formula; system; theory; remark; valence band maximum of the slab's upper half relative to vacuum [eV]; conduction band edge of the slab's upper half on the absolute (vacuum) scale [eV]
rearranged model of free-OH-bearing amorphous SiO2 with HF adsorbed at an areal density of 1.4 nm⁻²; 1.45 nm² surface cell; r²SCAN+rVV10; "a rebuilt layer, which a real surface needn't reach; one patch of a glass that a learned potential made"; -8.37; -1.95
GaN(10-10) with NH2 singly capping each uppermost Ga and H singly capping each uppermost N, at an adsorbed HCl loading of 4.1 per nm²; 0.99 nm² surface cell; HSE06//r²SCAN+rVV10; -; -8.05; -4.59
4H-SiC(000-1) with one H on each top C atom, after adsorbing 1.0 HF per nm²; 0.98 nm² surface cell; r²SCAN+rVV10; "a rebuilt layer, which a real surface needn't reach; on the hexagonally stacked one of this polytype's two terraces; this method missed its lab check on level shifts"; -4.63; -1.70
Si(111) bearing one H per top Si atom, following adsorption of 3.5 HCl per nm²; 1.15 nm² surface cell; HSE06//r²SCAN+rVV10; "a rebuilt layer, which a real surface needn't reach; r2SCAN+rVV10 missed its lab check on level shifts"; -5.70; -3.86
rutile GeO2 with 3.7 substitutions per nm² (2 F for one O) on its originally clean (110) facet; 1.07 nm² surface cell; HSE06//r²SCAN+rVV10; sensitive to the slab's thickness; -10.12; -5.90